According to r2SCAN, BaZnO2 (P3121, no. 152) (remark: signs depend on the cell's orientation) has a piezoelectric strain coefficient (d11) of 11.4 pC/N and a piezoelectric strain coefficient (d14) of 3.3 pC/N.

According to r2SCAN, GaOF (P41212, no. 92) (remark: signs depend on the cell's orientation) has a piezoelectric strain coefficient (d14) of 0.8 pC/N.

At the r2SCAN level, ZnGa2TeS3 (P1, no. 1) (remark: signs depend on the cell's orientation) shows a piezoelectric strain coefficient (d11) of 1.2 pC/N, a piezoelectric strain coefficient (d12) of 0.2 pC/N, a piezoelectric strain coefficient (d13) of -0.5 pC/N, a piezoelectric strain coefficient (d14) of -1.3 pC/N, a piezoelectric strain coefficient (d15) of -1.6 pC/N and a piezoelectric strain coefficient (d16) of 0.7 pC/N.

At the r2SCAN+U and HSE06 level, Mn3B7O13I (F-43c) (remark: signs depend on the cell's orientation) shows a piezoelectric strain coefficient (d14) of 9.7 pC/N.

At the r2SCAN+rVV10 and r2SCAN level, ZnInGaSe3S (P1, no. 1) (remark: signs depend on the cell's orientation) shows a piezoelectric strain coefficient (d31) of 1.9 pC/N, a piezoelectric strain coefficient (d32) of -1.7 pC/N, a piezoelectric strain coefficient (d33) of -0.3 pC/N, a piezoelectric strain coefficient (d34) of 0.7 pC/N, a piezoelectric strain coefficient (d35) of 0.2 pC/N and a piezoelectric strain coefficient (d36) of 7.5 pC/N.

At the r2SCAN+rVV10 and r2SCAN level, ZnAlSbTe (R3m, no. 160) (remark: signs depend on the cell's orientation) shows a piezoelectric strain coefficient (d15) of 1.7 pC/N, a piezoelectric strain coefficient (d22) of 0.9 pC/N, a piezoelectric strain coefficient (d31) of 1.0 pC/N and a piezoelectric strain coefficient (d33) of -0.8 pC/N.

According to r2SCAN+U and HSE06, Ni2Fe3P6TeO24 (R3, no. 146) (remark: signs depend on the cell's orientation) has a piezoelectric strain coefficient (d11) of -0.7 pC/N, a piezoelectric strain coefficient (d14) of 0.3 pC/N, a piezoelectric strain coefficient (d15) of 0.3 pC/N, a piezoelectric strain coefficient (d22) of -1.4 pC/N, a piezoelectric strain coefficient (d31) of 0.3 pC/N and a piezoelectric strain coefficient (d33) of 1.4 pC/N.

According to r2SCAN+rVV10 and r2SCAN, Ba2BiAlS5 (Cmc21) (remark: signs depend on the cell's orientation) has a piezoelectric strain coefficient (d15) of 8.8 pC/N, a piezoelectric strain coefficient (d24) of -3.1 pC/N, a piezoelectric strain coefficient (d31) of 0.6 pC/N, a piezoelectric strain coefficient (d32) of 6.1 pC/N and a piezoelectric strain coefficient (d33) of -4.6 pC/N.

At the r2SCAN and HSE06 level, CaFeOS (P63mc) (remark: signs depend on the cell's orientation) shows a piezoelectric strain coefficient (d15) of 18.2 pC/N, a piezoelectric strain coefficient (d31) of 5.4 pC/N and a piezoelectric strain coefficient (d33) of -10.8 pC/N.

At the r2SCAN and HSE06 level, Cr2VS4 (Cm, no. 8) (remark: signs depend on the cell's orientation) shows a piezoelectric strain coefficient (d11) of 1.2 pC/N, a piezoelectric strain coefficient (d12) of 0.7 pC/N, a piezoelectric strain coefficient (d13) of -1.8 pC/N, a piezoelectric strain coefficient (d15) of -6.0 pC/N, a piezoelectric strain coefficient (d24) of -2.2 pC/N and a piezoelectric strain coefficient (d26) of 1.2 pC/N.

According to r2SCAN+rVV10 and r2SCAN, AgZn2InTe4 (I-42m, no. 121) (remark: signs depend on the cell's orientation) has a piezoelectric strain coefficient (d14) of 0.2 pC/N and a piezoelectric strain coefficient (d36) of 0.1 pC/N.

According to r2SCAN, BaCu2F8 (C2, no. 5) (remark: signs depend on the cell's orientation) has a piezoelectric strain coefficient (d14) of -1.0 pC/N, a piezoelectric strain coefficient (d16) of -0.8 pC/N, a piezoelectric strain coefficient (d21) of 3.9 pC/N, a piezoelectric strain coefficient (d22) of 12.6 pC/N, a piezoelectric strain coefficient (d23) of -7.6 pC/N and a piezoelectric strain coefficient (d25) of -2.1 pC/N.

According to r2SCAN, Ba2MoO5 (P1, no. 1) (remark: signs depend on the cell's orientation) has a piezoelectric strain coefficient (d31) of -0.1 pC/N, a piezoelectric strain coefficient (d32) of 0.1 pC/N, a piezoelectric strain coefficient (d33) of 0.0 pC/N, a piezoelectric strain coefficient (d34) of 0.0 pC/N, a piezoelectric strain coefficient (d35) of -0.1 pC/N and a piezoelectric strain coefficient (d36) of 1.0 pC/N.

According to r2SCAN, Al11O15N (P1, no. 1) (remark: signs depend on the cell's orientation) has a piezoelectric strain coefficient (d31) of -0.4 pC/N, a piezoelectric strain coefficient (d32) of -0.4 pC/N, a piezoelectric strain coefficient (d33) of 0.9 pC/N, a piezoelectric strain coefficient (d34) of -0.1 pC/N, a piezoelectric strain coefficient (d35) of 0.2 pC/N and a piezoelectric strain coefficient (d36) of -0.1 pC/N.

At the r2SCAN level, SrAg2GeSeS3 (P1, no. 1) (remark: signs depend on the cell's orientation) shows a piezoelectric strain coefficient (d21) of 0.3 pC/N, a piezoelectric strain coefficient (d22) of -4.4 pC/N, a piezoelectric strain coefficient (d23) of 4.5 pC/N, a piezoelectric strain coefficient (d24) of -2.1 pC/N, a piezoelectric strain coefficient (d25) of -2.4 pC/N and a piezoelectric strain coefficient (d26) of 0.0 pC/N.

At the r2SCAN and HSE06 level, SrLaMgRuO6 (Pc, no. 7) (remark: signs depend on the cell's orientation) shows a piezoelectric strain coefficient (d31) of -1.1 pC/N, a piezoelectric strain coefficient (d32) of 1.3 pC/N, a piezoelectric strain coefficient (d33) of 0.2 pC/N and a piezoelectric strain coefficient (d35) of -1.3 pC/N.

At the r2SCAN level, α-quartz BeF2 (P3121) (remark: signs depend on the cell's orientation) shows a piezoelectric strain coefficient (d11) of 2.2 pC/N and a piezoelectric strain coefficient (d14) of 0.6 pC/N.

At the r2SCAN level, Ti2RuPdSb2 (I-42d, no. 122) (remark: signs depend on the cell's orientation) shows a piezoelectric strain coefficient (d14) of 15.8 pC/N and a piezoelectric strain coefficient (d36) of 19.5 pC/N.

According to r2SCAN+rVV10 and r2SCAN, Sr2SnSeS3 (Ama2, no. 40) (remark: signs depend on the cell's orientation) has a piezoelectric strain coefficient (d15) of -38.0 pC/N, a piezoelectric strain coefficient (d24) of 22.9 pC/N, a piezoelectric strain coefficient (d31) of -13.5 pC/N, a piezoelectric strain coefficient (d32) of 7.1 pC/N and a piezoelectric strain coefficient (d33) of 7.2 pC/N.

According to r2SCAN, BaNb2O6 (C2221, no. 20) (remark: signs depend on the cell's orientation) has a piezoelectric strain coefficient (d14) of -4.4 pC/N, a piezoelectric strain coefficient (d25) of -1.1 pC/N and a piezoelectric strain coefficient (d36) of -2.4 pC/N.

According to r2SCAN+U and HSE06, SrCa3V4O12 (Pm, no. 6) (remark: signs depend on the cell's orientation) has a piezoelectric strain coefficient (d31) of 7.0 pC/N, a piezoelectric strain coefficient (d32) of -4.9 pC/N, a piezoelectric strain coefficient (d33) of 0.4 pC/N and a piezoelectric strain coefficient (d35) of -1.5 pC/N.

According to r2SCAN and PBEsol+U, Cu2FeSiSe4 (I-42m, no. 121) (remark: signs depend on the cell's orientation) has a piezoelectric strain coefficient (d14) of 2.5 pC/N and a piezoelectric strain coefficient (d36) of -1.9 pC/N.

According to r2SCAN, InGaN2 (Pmc21, no. 26) (remark: signs depend on the cell's orientation) has a piezoelectric strain coefficient (d15) of 5.8 pC/N, a piezoelectric strain coefficient (d24) of 5.3 pC/N, a piezoelectric strain coefficient (d31) of 2.1 pC/N, a piezoelectric strain coefficient (d32) of 2.9 pC/N and a piezoelectric strain coefficient (d33) of -4.9 pC/N.

According to r2SCAN+rVV10 and r2SCAN, Cu2Ga2Te3Se (C2, no. 5) (remark: signs depend on the cell's orientation) has a piezoelectric strain coefficient (d34) of -1.2 pC/N and a piezoelectric strain coefficient (d36) of -1.3 pC/N.

At the r2SCAN+rVV10 and r2SCAN level, Mg2HgZn2Se5 (I-4m2, no. 119) (remark: signs depend on the cell's orientation) shows a piezoelectric strain coefficient (d15) of -11.8 pC/N and a piezoelectric strain coefficient (d31) of -2.8 pC/N.

According to r2SCAN, bertrandite (Be4Si2O7(OH)2) (remark: signs depend on the cell's orientation) has a piezoelectric strain coefficient (d15) of 0.3 pC/N, a piezoelectric strain coefficient (d24) of 1.0 pC/N, a piezoelectric strain coefficient (d31) of 0.6 pC/N, a piezoelectric strain coefficient (d32) of 2.0 pC/N and a piezoelectric strain coefficient (d33) of 2.5 pC/N.

According to r2SCAN, Sr2MgZrS5 (Cmc21, no. 36) (remark: signs depend on the cell's orientation) has a piezoelectric strain coefficient (d15) of 17.8 pC/N, a piezoelectric strain coefficient (d24) of 6.1 pC/N, a piezoelectric strain coefficient (d31) of -2.4 pC/N, a piezoelectric strain coefficient (d32) of -0.1 pC/N and a piezoelectric strain coefficient (d33) of 20.2 pC/N.

At the r2SCAN level, AlSiCN (P3m1, no. 156) (remark: signs depend on the cell's orientation) shows a piezoelectric strain coefficient (d15) of 2.2 pC/N, a piezoelectric strain coefficient (d22) of 0.4 pC/N, a piezoelectric strain coefficient (d31) of 1.1 pC/N and a piezoelectric strain coefficient (d33) of -2.6 pC/N.

According to r2SCAN+U and HSE06, VP2O7 (Fdd2) (remark: signs depend on the cell's orientation) has a piezoelectric strain coefficient (d15) of 0.2 pC/N, a piezoelectric strain coefficient (d24) of -5.7 pC/N, a piezoelectric strain coefficient (d31) of 1.7 pC/N, a piezoelectric strain coefficient (d32) of -1.1 pC/N and a piezoelectric strain coefficient (d33) of -8.3 pC/N.

At the r2SCAN+rVV10 and r2SCAN level, Sn3GeSe4 (Pm) (remark: signs depend on the cell's orientation) shows a piezoelectric strain coefficient (d31) of -0.5 pC/N, a piezoelectric strain coefficient (d32) of -0.7 pC/N, a piezoelectric strain coefficient (d33) of -7.0 pC/N and a piezoelectric strain coefficient (d35) of -1.9 pC/N.

According to r2SCAN+U and HSE06, MnInCr2O6 (P1, no. 1) (remark: signs depend on the cell's orientation) has a piezoelectric strain coefficient (d31) of 0.6 pC/N, a piezoelectric strain coefficient (d32) of 1.8 pC/N, a piezoelectric strain coefficient (d33) of -4.8 pC/N, a piezoelectric strain coefficient (d34) of -4.4 pC/N, a piezoelectric strain coefficient (d35) of 0.4 pC/N and a piezoelectric strain coefficient (d36) of 0.7 pC/N.

At the r2SCAN+rVV10 and r2SCAN level, BaLa2Se4 (I-42d) (remark: signs depend on the cell's orientation) shows a piezoelectric strain coefficient (d14) of -11.2 pC/N and a piezoelectric strain coefficient (d36) of -11.0 pC/N.